1. TaNCl₃* → TaNCl₂* + Cl* on the N-terminated ε-TaN(10-11) surface: rev-vdW-DF2 breaking Ta-Cl bond distance at the TS 2.92 Å, abs(ν_imag) at the TS, rigid slab 27 cm⁻¹, net QTAIM charge on the adsorbate in the transition state -1.04 e, zero-point energy correction to the forward activation energy -0.01 eV
2. TaCl₂* + H* -> TaCl* + HCl* step on the Si-terminated TaSi₂(10-12) slab: rev-vdW-DF2 breaking Ta-Cl bond distance at the TS 3.35 Å, TS Cl···H distance (bond formation) 1.48 Å, abs(ν_imag) at the TS, rigid slab 221 cm⁻¹, net QTAIM charge on the adsorbate in the transition state 0.30 e, zero-point energy correction to the forward activation energy -0.08 eV